DFT results

r²SCAN run on TaNiAu in C2/m finished: ε_2 at 0.5 eV excluding the intraband (Drude) term = 18, ε_2 at 0.75 eV excluding the intraband (Drude) term = 21, ε_2 at 1 eV excluding the intraband (Drude) term = 22, ε_2 at 1.25 eV excluding the intraband (Drude) term = 21, ε_2 at 1.5 eV excluding the intraband (Drude) term = 23, ε_2 at 2 eV excluding the intraband (Drude) term = 24
r²SCAN run on Sc₄Co₂NiGa in R-3m finished: mean atomic volume = 16.5 Å3/atom
r²SCAN run on SmRe4Si2 in P42/mnm finished: ρ_calc = 14 g cm⁻³
r²SCAN run on Sc₆CP₂S₃ in C2/m finished: CIELAB lightness L* = 63, a* = -5, b* value = -4, CIELAB chroma = 6
r²SCAN+rVV10 run on CrAt₃ in R-3 finished: Cr atomic magnetic moment μ(Cr) = 3.23 μ_B, At atomic magnetic moment μ(At) = -0.10 μ_B
r²SCAN+rVV10 run on CaIn₅S₈ in F-43m finished: calculated VBM–CBM gap = 0.00 eV
r²SCAN run on Sr₂ZrTiO₆ in P4mm finished: m_h (∥ ab) = 1.4 mₑ, hole mass parallel to the c-axis = 5.3 mₑ
r²SCAN+rVV10 run on C₅H₇N₉ in Pc finished: C44 = 5.7 GPa, C55 = 20.6 GPa, C66 = 4.1 GPa, C15 = 13.9 GPa, C25 = 11.5 GPa, C35 = 11.1 GPa
r²SCAN run on Ba3SrAm2Ir2O12 in P-4 finished: Ba 5d PDOS at E_F (states/eV/Ba atom) = 0.032, Sr 4d PDOS at E_F (states/eV/Sr atom) = 0.025, Am 6d PDOS at E_F (states/eV/Am atom) = 0.039, Am 5f PDOS at E_F (states/eV/Am atom) = 0.79, Ir 5d PDOS at E_F (states/eV/Ir atom) = 1.03, O 2p PDOS at E_F (states/eV/O atom) = 0.14
r²SCAN run on Ag6In in R-3 (remark: elastically unstable) finished: C15 = -20.7 GPa
r²SCAN+rVV10 run on C₁₈H₁₃Br₂Cl in C2 finished: mean atoms-in-molecules (AIM) charge on C = -0.02 e, mean atoms-in-molecules (AIM) charge on H = 0.07 e, mean atoms-in-molecules (AIM) charge on Br = -0.18 e, mean atoms-in-molecules (AIM) charge on Cl = -0.25 e
r²SCAN+rVV10 run on NaMgTeI in P3m1 finished: splitting of the top two valence bands = 0.00 eV